DFT results

We ran r2SCAN+rVV10 on Cu2ZnSiTe4 (I-4) and found that its E_form is -0.21 eV atom⁻¹. We ran DFT-r2SCAN on Sc2NiAs (Amm2) and found that its net magnetization is 0.00 μ_B/atom. When Pa2ZrN3 (P-3m1) is calculated with DFT-r2SCAN, the volume per atom is 14.0 Å^3/atom. When Mg3BiN (Pm-3m) (elements: metals) is calculated with DFT-r2SCAN, the E_form of the lowest-energy stoichiometric antisite pair is 5.88 eV. When CsAcTe2 (R-3m) is calculated with DFT-HSE06, the calculated band gap is 2.52 eV. We ran DFT-r2SCAN on Ag7AuP8N16(100) (P-4) and found that its specific surface energy is 1.42 J m-2. When Sr8Ti7O20(O2)2 (P-1) is calculated with r2SCAN+U, the volume per atom is 12.2 Å^3/atom. When Ti2Ta2O9 (Cmmm) is calculated with r2SCAN+U, the net magnetization is 0.00 μ_B/atom. When Sc2Si9C9O4 (P3m1) is calculated with r2SCAN+rVV10, the E_form is -1.17 eV atom⁻¹. We ran DFT-r2SCAN on CaZr2ON2 (P4/nmm) and found that its bulk modulus is 193 GPa. When HgMnTeO6 (P321) is calculated with r2SCAN+U, the net magnetization is 0.33 μ_B/atom. When CeGdN2 (R-3m) is calculated with DFT-r2SCAN, the volume per atom is 15.9 Å^3/atom.